Ag4PdSr (P-6m2), -2% (10-10) biaxial strain by DFT-PBEsol → average volume per atom 20 A^3/atom
InHSe (P-1) by rVV10 → formation energy from the elements -0.3 eV atom⁻¹